Calculated properties

Q: What does r2SCAN+rVV10 with HSE06 band edges give for a Sb-on-In antisite defect (Sb_In) in In3AlSb4 (space group No. 121) (4d position, fractional coordinates 0, 0.5, 0.25) (remark: further charges may be stable)?
A: The transition level above valence band (+2/+1) is 0.27 eV, the transition level below conduction band (+2/+1) is 0.56 eV, the transition level above valence band (+1/0) is 0.65 eV and the transition level below conduction band (+1/0) is 0.18 eV.